[HISS] BaSrCrO4 [P21/m, No. 11], (010) surface plane, 5.8 Å film: ionization energy = 5.5 eV
[HSE06] Ag7Cu3 [P4mm, No. 99], (110) surface plane, 8.0 Å film (remark: doubtful: it includes the strain energy of another functional's geometry): surface energy = 0.9 J/m2
[HSE06] Ta3NbV [C2/m, No. 12], (010) surface plane, 4.5 Å film: computed band gap = 0.0 eV
[r2SCAN] BaPt2Sb2 [C2/m], neutral Ba vacancy, 40-atom cell: mean outward shift of the defect site's first shell of neighbours = -0.025 Å, largest shift of a host atom = 0.134 Å
[HSE06] InGa2P2Sb [Imm2, No. 44]: energy of formation = -0.3 eV/atom
[r2SCAN] Zr6Zn5In [Immm, No. 71]: lattice constant a = 4.509 Å, lattice constant b = 7.466 Å, lattice constant c = 13.54 Å, density = 7.207 g/cm³, mean distance to the nearest neighbour = 2.891 Å, shortest distance between two atoms = 2.856 Å
[OFR2] MgRh3In2 [P4/mmm, No. 123], Pb_In, 1 in 8 (remark: doubtful: the average over energy may be far from the value at the Fermi level itself, and can even change the other way): density of states within about 0.4 eV of the Fermi level = 0.309 states/eV per atom
[AM05] NiCu2Al [I4/mmm, No. 139], (100) surface plane, 7.0 Å film: density of states within about 0.2 eV of the Fermi level = 0.448 states/eV per atom
[rev-vdW-DF2] Ru3Sn7 [Im-3m, No. 229], Ag_Sn (7-fold site), 1 in 28 (remark: doubtful: it includes the strain energy of another functional's geometry): substitution energy = 1.8 eV
[PET-OMat-S (machine-learned potential)] Mg6Y2Zr [P6/mmm, No. 191], (11-20) surface plane, 8.9 Å film: surface energy = 0.8 J/m2
[r2SCAN] AgCuO2 [P21/c, No. 14], (010) surface plane, 6.5 Å film: surface energy = 1.4 J/m2
[rev-vdW-DF2] MoOBr3Cl [P1]: volume = 25 Å³/atom
[r2SCAN] Mg5Se2S2Te [Cm, No. 8]: volume = 20 Å³/atom
[PBEsol] Fe6ZrGe4 [R-3m, No. 166], (0001) surface plane, 6.6 Å film (remark: not the ground state): work function = 5.0 eV
[SevenNet-l3i5 (machine-learned potential)] TiNi5 [Cmmm, No. 65]: bulk modulus = 184 GPa
[r2SCAN] HgO [P3221], Ti substituting for Hg, 1 in 12 (remark: doubtful: it includes the strain energy of another functional's geometry): substitution energy = -6.5 eV